First-principles data

We ran DFT (LDA) on BaSrCoVO6 (F-43m) (remark: doubtful: it includes the strain energy of another functional's geometry) and found that its E_mix (ref. Sr₂CoVO₆ and Ba₂CoVO₆, both Fm3̄m) is -3.852 meV per atom.